formula	space group	system	method	substitution energy [eV]
tetragonal KNaLi₂S₂	P4mm	potassium-site barium, 1 in every 4 substituted	MACE-MPA-0+D3(BJ) (machine-learned potential)	-0.61
Sc7AlN8	Pmmm	C substituting for N (site 1 of 4), 1 in 16	r²SCAN	4.08